1. Ca4Ni3C5 (C2/m), non-spin-polarized: r²SCAN formation energy -0.23 eV per atom
2. Li11Fe4N8 (C2): r²SCAN formation energy -0.52 eV per atom